Experimentally, Si0.5Ge0.5 (alloy, amorphous) has an optical gap of 1.43 eV (film, hydrogenated a-Si,Ge:H, about 50 at.% Ge, magnetron sputtered, Tauc plot). Calculations on SiGe [Imm2] with GGA-PBE yield a computed band gap of 0.6 eV.
Calculations on CrMoO6 [Pm] with PET-OMAD-S+D3(BJ) (machine-learned potential) yield a volume of 14 Å³ per atom.
Calculations on Ni3Co [R-3m] (-1.5% uniaxial strain along [0001]) with PET-OMat-S (machine-learned potential) yield an energy relative to the unstrained cell of 2.589 meV/atom and a uniaxial stress, positive in tension of -5.198 GPa.
With PET-OMat-S (machine-learned potential), we obtain for a 2D form of GaIn5Te2Se4 (+1.5% biaxial strain in its plane) an energy relative to the unstrained cell of 3.071 meV/atom and a mean in-plane stress, positive in tension of 0.857 N/m.
With rev-vdW-DF2, we obtain for WGeSiO6 [P2] (-1.6% biaxial strain in the (010) plane) a lattice constant a of 5.299 Å, a lattice constant b of 5.097 Å, a lattice constant c of 5.719 Å, a density of 4.213 g/cm³, a mean distance to the nearest neighbour of 1.693 Å and a shortest distance from Si to its first shell of neighbours of 1.590 Å.
With r²SCAN, we obtain for BeCd3S2Se2 [P3m1] a hole mass (harmonic mean over directions) of 0.422 m_e.
With r²SCAN, we obtain for Nb3HfN4 [C2/m] a computed band gap of 0.0 eV.
With AM05, we obtain for Ta2HfPbSe8 [Cm] (remark: doubtful: it includes the strain energy of another functional's geometry) an energy of formation of -0.6 eV per atom.